DFT results

Crystal	Space group	System	Functional	Remark	Result
amorphous InGaZnO4 of low density (5.24 g/cm³)	-	In atom (bonded to 5 O; 2.59 Å from the defect) at interstitial H (charge -1; as a hydroxyl; nearest metals Zn at 2.5 Å, In at 2.5 Å, In at 2.6 Å, Zn at 2.6 Å and In at 3.6 Å)	r2SCAN	not checked against measurements; a learned potential made the glass; metals trap two of the electrons, and in HSE06 such forms are almost never as stable as charge +1; includes a lasting rearrangement of the glass; without the cell's charged background, about 0.2 eV higher per unit of positive charge; with the core hole its sign may differ	In 1s XPS binding energy shift (initial-state approximation) referenced to the mean of all In sites in the defect-free film 0.19 eV; defect-induced initial-state shift in the In 1s binding energy of the same atom 0.22 eV
monoclinic HfO2	P21/c	pair made of N replacing O and an O monovacancy, charge +3, at a 3-fold site of O, C1 symmetry, atom: the defect's N, with 1 O and 3 Hf as neighbours	HSE06 at r2SCAN's lattice	-	Einstein frequency along the stiffest axis (all other atoms fixed) 679 cm⁻¹
α-cristobalite SiO2 (101) with silanol number α_OH = 4.9 nm⁻² (single silanols)	-	C atom (bonded to H, 2 C and Y; one of 15 alike) of intact adsorbed YCp3, coverage 0.61 per nm²	PBEsol ΔSCF on r2SCAN+rVV10 geometries	not checked against measurements	core-level C 1s binding-energy shift (relative to C bonded to H, 2 C and Y in gaseous YCp3) -0.54 eV
single tungsten atom substituted into the ruthenium lattice 4.6 Å beneath the (10-10) face	-	-	rev-vdW-DF2	this method missed its lab check on pure metals	ΔE_sub (W from W(s), Ru to Ru(s)) -0.26 eV
beta-Si3N4	P63/m	C on N's site, on the N site with 3 Si neighbours at a mean 1.73 Å, net spin 1 μB at charge 0 and 0 μB at charge -1, in a metastable form at charge -1	HISS	such barriers missed their lab check, and real ones can be far lower	classical e⁻ capture barrier (CCD curve crossing, q_initial = 0) 1.90 eV; electron capture barrier from Marcus theory (initial charge state 0) 1.94 eV; classical hole capture barrier at charge -1 from the configuration coordinate diagram 1.48 eV; Marcus hole-capture barrier, q = -1 1.30 eV
bixbyite In2O3	-	pair made of N replacing O and N replacing O, charge +3, spin 1/2, about C1 symmetry, nucleus: In with 5 O at 2.09 to 2.20 Å and 1 N at 2.45 Å, 2.45 Å from the atom with the most spin	PBEsol on HSE06 geometries	the isotropic part lacks core polarization	Fermi contact hyperfine parameter a of ¹¹⁵In 174 MHz; anisotropic ¹¹⁵In hyperfine interaction constant b (A∥ = a + 2b) 18.9 MHz
Si(100)-p(2×2) (clean, buckled dimers)	-	C atom (in C3H9Si; bonded to 3 H and Si; one of 3 alike) of reacted SiMe3F (split into C3H9Si (on Si) and F (on Si)), coverage 0.85 per nm²	HSE06 ΔSCF on r2SCAN+rVV10 geometries	its lab check passed, but had no case like this; other products may be lower	E_B(C 1s) (adsorbate-free surface E_vac = 0, calibrated to one experimental line) 289.06 eV
the reaction Al(N(CH3)2)3I* → Al(N(CH3)2)2I* + N(CH3)2* on Al-terminated Al3Ti(110)	-	-	r2SCAN+rVV10//rev-vdW-DF2	this method puts whole depositions too far uphill	reaction energy with each species adsorbed separately -1.13 eV
CHC(ads) → CH(ads) + C(ads) on Mo(110)	-	-	harmonic transition-state theory on RPBE//rev-vdW-DF2	-	log10 k_fwd (s⁻¹) at 200 °C 0.0; log10 k_fwd (s⁻¹) at 300 °C 2.3; log10 k_fwd (s⁻¹) at 400 °C 4.0; log10 of the reverse rate constant in s⁻¹ at 300 °C, per site at unit coverages 2.4
free-standing (100) slab of monoclinic (P21/c) Hf0.5Zr0.5O2 with 6 cation layers	-	Hf and Zr in alternate planes, with 1 × (O added as a peroxide) on each face per 27 Å² cell	r2SCAN+rVV10	not checked against measurements	cation sublattice layer spacing L1–L2 (L1 at the face with the higher vacuum level E_vac) 2.215 angstrom; cation sublattice layer spacing L2–L3 (L1 at the face with the higher vacuum level E_vac) 2.794 angstrom; cation sublattice layer spacing L3–L4 (L1 at the face with the higher vacuum level E_vac) 2.246 angstrom; cation sublattice layer spacing L4–L5 (L1 at the face with the higher vacuum level E_vac) 2.796 angstrom; cation sublattice layer spacing L5–L6 (L1 at the face with the higher vacuum level E_vac) 2.219 angstrom